With r²SCAN, we obtain for vacant O site in a stack of non-crystalline HfO$_{2}$ between TaN(001) contacts with 4.8×10¹⁴ more O atoms per cm² (site in the amorphous HfO$_{2}$ film with 3 Hf bonds, 8.1 Å from the electrode's outermost plane at interface 2, 8.0×10¹³ cm⁻²) (remark: one site in one model; only metastable here; another charge is nearly as low) a stable charge state for E$_{F}$ at the electrode Fermi level of 0.00 e, a Bader charge transfer from defect to electrode, in electrons gained by the electrode of -0.03 and a nearest Hf-Hf distance spanning the vacancy of 3.32 angstrom. With r²SCAN, we obtain for substitutional Zn on the Ga site at the (111) intrinsic stacking fault in GaSb (gallium antimonide) (No. 216) (q = -1) (remark: not checked against measurements) a dopant segregation energy at the site closest to the fault plane, taken from the side of the polar fault with the lower dopant energy, negative values meaning segregation is favored of 0.028 eV and a dopant segregation energy at the most favorable site near the fault, taken from the side of the polar fault with the lower dopant energy, negative values meaning segregation is favored of 0.015 eV. Calculations on gaseous SiCl3(OSiH3)⁻ (doublet, anion of: trichloro(siloxy)silane) with ωB97X-D3(BJ) yield a ZPE correction of 0.947 eV. With one-shot HSE06 on r2SCAN+rVV10 orbitals and geometries, we obtain for a vacuum-separated HfO$_{2}$ (101) slab containing 8 cation planes and constructed from the non-centrosymmetric orthorhombic structure (space group Pca2_1) (P ∥ c, F⁻(ads) on the P+ face and substitutional F_O on the P− face, 1 of each per 36 Å² cell) (remark: not checked against measurements) a surface energy σ (mean of both faces, relative to the crystal and free HF and H2O at 0 K) of 1.03 J/m², an energy with respect to the bulk monoclinic (P21/c) phase and isolated HF and H$_{2}$O molecules at 0 K of 364.1 meV per cation, a bulk energy difference ΔE, parent phase minus monoclinic (P21/c) phase of 71.9 meV per cation, a ΔE$_{rxn}$ per surface charge pair for bare slab + HF → modified slab + H$_{2}$O of -4.099 eV and a shift in bulk-based ionization potential from the bare-slab value (averaged over both surfaces) of 0.61 eV. With HSE, we obtain for As on Zn's site in wurtzite ZnO (P63mc) (remark: the host's gap may be too narrow) a (3+/+) charge transition level above the VBM of 1.75 eV and a (3+/+) charge transition level below the CBM of 0.79 eV. Calculations on a short-circuited Ni(111)/wurtzite GaN(0001)/Ni(111) capacitor (film thickness 8 cation planes, face-centered cubic nickel strained in-plane to match the film, atomically sharp interfaces, single-domain state) with r2SCAN+rVV10 (remark: the same calculation in HSE06 missed its lab check; in GaN, electron barriers came out too high and hole barriers too low) yield an electron barrier Φ$_{e}$ at the interface with negative bound polarization charge of 0.87 eV, an electron injection barrier at the electrode to which the polarization points of 1.40 eV, a hole barrier Φ$_{h}$ at the interface with negative bound polarization charge of 1.42 eV and a Φ$_{p}$ (P pointing toward the interface) of 0.89 eV. With harmonic transition-state theory on r2SCAN+rVV10//rev-vdW-DF2, we obtain for SiIN(CH$_{3}$)$_{2}$* → N(CH$_{3}$)$_{2}$* + SiI* on Si-terminated Mo$_{3}$Si(110) (remark: the same calculation in rev-vdW-DF2 missed its lab check on barriers) a log10(k$_{f}$/s⁻¹) at 200 °C of 7.2, a log10(k$_{f}$/s⁻¹) at 300 °C of 8.3, a log10(k$_{f}$/s⁻¹) at 400 °C of 9.2 and a log10 of the backward rate constant in site⁻¹ s⁻¹ at 300 °C and unit coverages of 10.2. Calculations on the dissociation of adsorbed CO$_{2}$ into adsorbed CO and O on Mo(111) with rev-vdW-DF2 yield a TS O···C distance (bond cleavage) of 1.57 angstrom, an imaginary frequency of the transition state (magnitude, rigid slab) of 222 1/cm, a net Bader charge of the adsorbate at the transition state of -1.68 e and a ZPE correction to the forward barrier of -0.07 eV.